Simulation summary

Task: estimate the r2SCAN+rVV10 result for a surface Pd atom (bonded to 9 Pd, and to Cl of the adsorbate; level with the adsorbate-free surface's top heavy atom; one of 3 alike) beside reacted ClF3 (split into Cl (on Pd) and 3 × F (on Pd)) on Pd(111) (clean surface) (areal coverage of 0.95 per square nanometer) (remark: other products may be lower).
Answer: length of the shortest palladium–palladium bond 2.69 Å, max. Pd-Pd bond distance 2.82 Å and palladium–chlorine bond distance to the adsorbate 2.40 Å